| crystal | space group | system | functional | remark | result |
|---|---|---|---|---|---|
| m-ZrO2 | - | complex of substitutional yttrium on the zirconium site and substitutional chlorine on the oxygen site (Y_{Zr}–Cl_{O}), charge -1, spin 1/2, on the O site with 3 Zr at a mean 2.09 Å, about C1 symmetry, nucleus: O with 4 Zr at 2.15 to 2.29 Å, 3.76 Å from the atom with the most spin | PBEsol on HSE06 geometries | - | Fermi contact hyperfine coupling a_iso of ¹⁷O 0.03 MHz; ¹⁷O anisotropic HFCC A_aniso (A∥ = A_iso + 2A_aniso) -2.52 MHz; ¹⁷O quadrupolar coupling constant CQ -0.40 MHz; net unpaired spin inside the atomic Voronoi polyhedron 0.024 electrons |
| antiferrodistortive SrTiO3 | - | substitutional iridium on the titanium site (Ir_{Ti}), charge +2, spin 3/2, about C1 symmetry, nucleus: O with 1 Ir at 1.91 Å, 1 Ti at 2.08 Å and 2 Sr at 2.68 to 2.77 Å, 1.91 Å from the atom with the most spin, mean of 2 alike | DFT-HSE06 | some of the distortion may be the host's own | Fermi contact hyperfine coupling a_iso of ¹⁷O -4.47 MHz; ¹⁷O anisotropic HFCC A_aniso (A∥ = A_iso + 2A_aniso) 5.49 MHz; ¹⁷O quadrupolar coupling constant CQ -5.26 MHz; asymmetry parameter of the electric-field-gradient (EFG) tensor 0.01; net unpaired spin inside the atomic Voronoi polyhedron 0.191 electrons; site-projected net spin of s character (PAW sphere) 0.003 electrons |
| baddeleyite-type HfO2 | - | complex of substitutional nitrogen on the oxygen site and substitutional barium on the hafnium site (N_{O}–Ba_{Hf}), charge +2, spin 1/2, on the O site with 3 Hf at a mean 2.08 Å, about C1 symmetry, nucleus: O with 1 N at 1.34 Å, 2 Hf at 2.11 to 2.53 Å and 1 Ba at 2.46 Å, 1.34 Å from the atom with the most spin | DFT-HSE06 | - | Fermi contact hyperfine coupling a_iso of ¹⁷O -13.6 MHz; ¹⁷O anisotropic HFCC A_aniso (A∥ = A_iso + 2A_aniso) -26.4 MHz; ¹⁷O quadrupolar coupling constant CQ -12.6 MHz; asymmetry parameter of the electric-field-gradient (EFG) tensor 0.44; net unpaired spin inside the atomic Voronoi polyhedron 0.139 electrons; site-projected net spin of s character (PAW sphere) 0.002 electrons |
| ordered Hf0.5Zr0.5O2 | Pc | substitutional platinum on the hafnium site (Pt_{Hf}), polar orthorhombic phase, Hf and Zr in alternate (001) planes, charge -3, spin 1/2, about C1 symmetry, nucleus: O with 1 Pt at 2.00 Å, 2 Zr at 2.04 to 2.44 Å and 1 Hf at 2.20 Å, 2.0 Å from the atom with the most spin, mean of 2 alike | PBEsol on HSE06 geometries | this charge is never the stable one | Fermi contact hyperfine coupling a_iso of ¹⁷O -4.73 MHz; ¹⁷O anisotropic HFCC A_aniso (A∥ = A_iso + 2A_aniso) -2.89 MHz; ¹⁷O quadrupolar coupling constant CQ -4.56 MHz; net unpaired spin inside the atomic Voronoi polyhedron 0.022 electrons |
| beta-Ga2O3 | C2/m | complex of substitutional titanium on the gallium site and substitutional beryllium on the gallium site (Ti_{Ga}–Be_{Ga}), charge +1, spin 1/2, on the Ga site with 4 O at a mean 1.84 Å and the Ga site with 6 O at a mean 2.00 Å, about Cs symmetry, nucleus: O with 1 Be at 1.92 Å and 2 Ga at 2.10 Å, with the most spin | DFT-HSE06 | - | Fermi contact hyperfine coupling a_iso of ¹⁷O -51.5 MHz; ¹⁷O anisotropic HFCC A_aniso (A∥ = A_iso + 2A_aniso) -133 MHz; ¹⁷O quadrupolar coupling constant CQ -14.3 MHz; asymmetry parameter of the electric-field-gradient (EFG) tensor 0.06; net unpaired spin inside the atomic Voronoi polyhedron 0.915 electrons; site-projected net spin of s character (PAW sphere) 0.013 electrons |
| hafnon (HfSiO4) | - | substitutional copper on the hafnium site (Cu_{Hf}), charge -1, spin 1, about C2v symmetry, nucleus: O with 1 Si at 1.63 Å and 2 Hf at 2.13 to 2.29 Å, 4.44 Å from the atom with the most spin, mean of 2 alike | DD-PBE0 on HSE06 geometries | - | Fermi contact hyperfine coupling a_iso of ¹⁷O -1.74 MHz; ¹⁷O anisotropic HFCC A_aniso (A∥ = A_iso + 2A_aniso) -1.13 MHz; ¹⁷O quadrupolar coupling constant CQ -3.10 MHz; net unpaired spin inside the atomic Voronoi polyhedron 0.012 electrons |
| rutile TiO2 | P42/mnm | Tc on Ti's site, charge +1, spin 1, about C2 symmetry, nucleus: O with 2 Ti at 1.94 Å and 1 Tc at 2.04 Å, 2.04 Å from the atom with the most spin | r²SCAN on HSE06 geometries | in a test radical the isotropic part was over 25% off the all-electron value | Fermi contact hyperfine coupling a_iso of ¹⁷O -0.34 MHz; ¹⁷O anisotropic HFCC A_aniso (A∥ = A_iso + 2A_aniso) -1.68 MHz |
| MgO | Fm-3m | complex of substitutional boron on the magnesium site and substitutional boron on the magnesium site (B_{Mg}–B_{Mg}), charge +1, spin 1/2, about C2 symmetry, nucleus: O with 6 Mg at 2.01 to 2.13 Å, 4.05 Å from the atom with the most spin, mean of 2 alike | r²SCAN on HSE06 geometries | this charge is never the stable one; in a test radical the isotropic part was over 25% off the all-electron value | Fermi contact hyperfine coupling a_iso of ¹⁷O -1.42 MHz; ¹⁷O anisotropic HFCC A_aniso (A∥ = A_iso + 2A_aniso) -0.38 MHz |
| hexagonal La2O3 | P-3m1 | C on O's site, charge 0, spin 1, on the O site with 6 La at a mean 2.73 Å, about C2h symmetry, nucleus: O with 4 La at 2.37 to 2.43 Å, 3.14 Å from the atom with the most spin, mean of 4 alike | PBEsol on HSE06 geometries | - | Fermi contact hyperfine coupling a_iso of ¹⁷O -1.49 MHz; ¹⁷O anisotropic HFCC A_aniso (A∥ = A_iso + 2A_aniso) -1.68 MHz; ¹⁷O quadrupolar coupling constant CQ -0.55 MHz; net unpaired spin inside the atomic Voronoi polyhedron 0.030 electrons |
| wurtzite GaN | P63mc | Li on Ga's site next to O on N's site, charge 0, spin 1/2, about Cs symmetry, nucleus: O with 3 Ga at 1.95 to 1.97 Å and 1 Li at 2.01 Å, part of the defect, 3.49 Å from the atom with the most spin | r²SCAN on HSE06 geometries | in a test radical the isotropic part was over 25% off the all-electron value | Fermi contact hyperfine coupling a_iso of ¹⁷O 0.06 MHz; ¹⁷O anisotropic HFCC A_aniso (A∥ = A_iso + 2A_aniso) -0.71 MHz |
| tetragonal GeO2 | - | substitutional chromium on the germanium site (Cr_{Ge}), charge -1, spin 3/2, about D2h symmetry, nucleus: O with 2 Ge at 1.84 to 1.86 Å and 1 Cr at 1.94 Å, 1.94 Å from the atom with the most spin, mean of 4 alike | r²SCAN on HSE06 geometries | in a test radical the isotropic part was over 25% off the all-electron value | Fermi contact hyperfine coupling a_iso of ¹⁷O 1.30 MHz; ¹⁷O anisotropic HFCC A_aniso (A∥ = A_iso + 2A_aniso) -1.48 MHz |
| InGaZnO4 | P2/m | substitutional gold on the gallium site (Au_{Ga}), Ga and Zn ordered in rows, charge -1, spin 1/2, about Cs symmetry, nucleus: O with 2 Zn at 1.90 Å, 1 Ga at 1.94 Å and 1 Au at 2.35 Å, 2.35 Å from the atom with the most spin | r²SCAN on HSE06 geometries | in a test radical the isotropic part was over 25% off the all-electron value | Fermi contact hyperfine coupling a_iso of ¹⁷O -31.8 MHz; ¹⁷O anisotropic HFCC A_aniso (A∥ = A_iso + 2A_aniso) -11.2 MHz |
| α-Al2O3 | - | complex of substitutional lanthanum on the aluminum site and substitutional hafnium on the aluminum site (La_{Al}–Hf_{Al}), charge +2, spin 1/2, about C1 symmetry, nucleus: O with 4 Al at 1.83 to 1.97 Å, 2.73 Å from the atom with the most spin | PBEsol on HSE06 geometries | - | Fermi contact hyperfine coupling a_iso of ¹⁷O -2.54 MHz; ¹⁷O anisotropic HFCC A_aniso (A∥ = A_iso + 2A_aniso) -5.84 MHz; ¹⁷O quadrupolar coupling constant CQ 1.90 MHz; net unpaired spin inside the atomic Voronoi polyhedron 0.035 electrons |
| ZrSiO4 | I41/amd | complex of a hydrogen interstitial and substitutional lanthanum on the zirconium site (H_{i}–La_{Zr}), charge -1, spin 1/2, about C1 symmetry, nucleus: O with 1 Si at 1.60 Å and 2 Zr at 2.15 to 2.20 Å, 2.15 Å from the atom with the most spin | DD-PBE0 on HSE06 geometries | this charge is never the stable one | Fermi contact hyperfine coupling a_iso of ¹⁷O 4.93 MHz; ¹⁷O anisotropic HFCC A_aniso (A∥ = A_iso + 2A_aniso) -2.27 MHz; net unpaired spin inside the atomic Voronoi polyhedron 0.042 electrons |
| wurtzite ZnO | P63mc | complex of substitutional nitrogen on the oxygen site and substitutional silver on the zinc site (N_{O}–Ag_{Zn}), charge -1, spin 1/2, about C3v symmetry, nucleus: O with 4 Zn at 1.95 to 2.02 Å, 3.08 Å from the atom with the most spin, mean of 3 alike | r²SCAN on HSE06 geometries | in a test radical the isotropic part was over 25% off the all-electron value | Fermi contact hyperfine coupling a_iso of ¹⁷O -11.5 MHz; ¹⁷O anisotropic HFCC A_aniso (A∥ = A_iso + 2A_aniso) -3.35 MHz |
| hexagonal BN | - | complex of substitutional oxygen on the nitrogen site and substitutional oxygen on the nitrogen site (O_{N}–O_{N}), at the measured lattice, charge +1, spin 1/2, about Cs symmetry, nucleus: O with 3 B at 1.45 to 1.56 Å, part of the defect, 1.56 Å from the atom with the most spin, mean of 2 alike | r²SCAN on HSE06 geometries | in a test radical the isotropic part was over 25% off the all-electron value | Fermi contact hyperfine coupling a_iso of ¹⁷O -74.8 MHz; ¹⁷O anisotropic HFCC A_aniso (A∥ = A_iso + 2A_aniso) -6.84 MHz |
| cubic Y2O3 | Ia-3 | substitutional zinc on the yttrium site (Zn_{Y}), charge 0, spin 1/2, on the Y site with 6 O at a mean 2.28 Å, about C1 symmetry, nucleus: O with 1 Zn at 2.21 Å and 3 Y at 2.29 to 2.33 Å, 2.95 Å from the atom with the most spin | DD-PBE0 on HSE06 geometries | a lower, rearranged state exists | Fermi contact hyperfine coupling a_iso of ¹⁷O -6.36 MHz; ¹⁷O anisotropic HFCC A_aniso (A∥ = A_iso + 2A_aniso) -7.38 MHz; ¹⁷O quadrupolar coupling constant CQ -3.22 MHz; net unpaired spin inside the atomic Voronoi polyhedron 0.042 electrons |
| bixbyite In2O3 | Ia-3 | complex of substitutional zirconium on the indium site and substitutional magnesium on the indium site (Zr_{In}–Mg_{In}), charge +1, spin 1/2, on the In site with 6 O at a mean 2.18 Å and the In site with 6 O at a mean 2.19 Å, about C1 symmetry, nucleus: O with 4 In at 2.13 to 2.32 Å, 2.66 Å from the atom with the most spin | DFT-HSE06 | - | Fermi contact hyperfine coupling a_iso of ¹⁷O -16.4 MHz; ¹⁷O anisotropic HFCC A_aniso (A∥ = A_iso + 2A_aniso) -20.0 MHz; ¹⁷O quadrupolar coupling constant CQ -1.78 MHz; asymmetry parameter of the electric-field-gradient (EFG) tensor 0.44; net unpaired spin inside the atomic Voronoi polyhedron 0.114 electrons; site-projected net spin of s character (PAW sphere) 0.003 electrons |